DFT results

| Formula | Space group | Theory | Result |
|---|---|---|---|
| KHgTe | C2/m | PBEsol | lowest ω_opt(Γ) (< 0 if imaginary) 40.32 cm⁻¹ |
| ScVMo4 | C2/m | PET-OMat-S (machine-learned potential) | lowest ω_opt(Γ) (< 0 if imaginary) 136.6 cm⁻¹ |
| Ga₄Hf₅ | P6₃/mcm | HSE06 | lowest ω_opt(Γ) (< 0 if imaginary) 24.37 cm⁻¹ |
| CdSe₂Sn₃Te₂ | R3m | SevenNet-0 (machine-learned potential) | lowest ω_opt(Γ) (< 0 if imaginary) 27.08 cm⁻¹ |
| Co₂RuTa | I4/mmm | PET-OMat-S (machine-learned potential) | lowest ω_opt(Γ) (< 0 if imaginary) 145.6 cm⁻¹ |
| ordered YSc₀.₅In₀.₅N₂ | C2/m | PBEsol | lowest ω_opt(Γ) (< 0 if imaginary) 110.5 cm⁻¹; average high-frequency dielectric constant 9.529; polarization-averaged long-wavelength refractive index 3.087 |
| HfN₆Sc₅ | C2/m | PET-OMAD-S (machine-learned potential) | lowest ω_opt(Γ) (< 0 if imaginary) 174.5 cm⁻¹ |
| ZnSb2O6 | P-31m | PET-OMat-S (machine-learned potential) | lowest ω_opt(Γ) (< 0 if imaginary) 113.1 cm⁻¹ |
| Cs₄O₄Ru | C2/m | MACE-MPA-0 (machine-learned potential) | lowest ω_opt(Γ) (< 0 if imaginary) 47.88 cm⁻¹ |
| Cd₅Fe₄Ir | P4/mmm | SevenNet-l3i5 (machine-learned potential) | lowest ω_opt(Γ) (< 0 if imaginary) 52.62 cm⁻¹ |
| CuInPd₄ | F4̄3m | r²SCAN | lowest ω_opt(Γ) (< 0 if imaginary) -73.36 cm⁻¹ |
| Li2I3BrF2 | I4mm | PBEsol | lowest ω_opt(Γ) (< 0 if imaginary) -260.1 cm⁻¹ |